DFT results

We ran SevenNet-0+D3(BJ) (machine-learned potential) on a sheet of CdGeBr6 in R3 (2 layers) and found that its cleaving energy is 0.2 J m-2.
We ran GGA-PBEsol on CaMg₃CdO₅ in No. 44 and found that its mixing energy relative to Mg₄CdO₅ and Ca₄CdO₅ in the Immm structure is 62.97 meV/atom.